Computed values

Within r2SCAN+rVV10 on rescaled r2SCAN geometries, B bound to a monovacancy in Ru (space group P6₃/mmc) (B adjacent to 8 Ru) (remark: not checked against measurements) is found to have a binding energy E_b between the vacancy and the B interstitial (zero-point vibrations omitted, positive if binding is favourable) of 1.94 eV and a trapping energy of interstitial boron at the vacancy (positive if trapping is favourable, including r2SCAN zero-point energy) of 2.02 eV.

B bound to a monovacancy in Rh (space group Fm3̄m) (B adjacent to 5 Rh) was studied in PBEsol on rescaled r2SCAN geometries (remark: not checked against measurements), where its binding energy E_b between the vacancy and the B interstitial (zero-point vibrations omitted, positive if binding is favourable) equals 0.78 eV and its trapping energy of interstitial boron at the vacancy (positive if trapping is favourable, including r2SCAN zero-point energy) equals 0.81 eV.

The V_C–B complex in TaC (space group Fm3̄m) (B adjacent to 6 Ta) was studied in RPBE on rescaled r2SCAN geometries (remark: not checked against measurements), where its binding energy E_b between the vacancy and the B interstitial (zero-point vibrations omitted, positive if binding is favourable) equals 4.18 eV and its trapping energy of interstitial boron at the vacancy (positive if trapping is favourable, including r2SCAN zero-point energy) equals 4.18 eV.

Within r2SCAN+rVV10 on rescaled r2SCAN geometries, the V_Cu–B complex in Al₂Cu (space group I4/mcm) (B adjacent to 2 Cu and 8 Al) (remark: not checked against measurements) is found to have a binding energy E_b between the vacancy and the B interstitial (zero-point vibrations omitted, positive if binding is favourable) of 0.71 eV and a trapping energy of interstitial boron at the vacancy (positive if trapping is favourable, including r2SCAN zero-point energy) of 0.76 eV.